Calculated properties

DD-PBE0 on HSE06 geometries run on aluminum nitride, complex formed by substitutional hafnium on the aluminum site and substitutional oxygen on the nitrogen site, charge -1, spin 1/2, about Cs symmetry, nucleus: Al with 4 N at 1.86 to 1.90 Å, 3.32 Å from the atom with the most spin, mean of 2 alike (remark: the sign means little, as η is near 1) finished: aluminum-27 nuclear quadrupole coupling eQV_zz/h = -1.87 MHz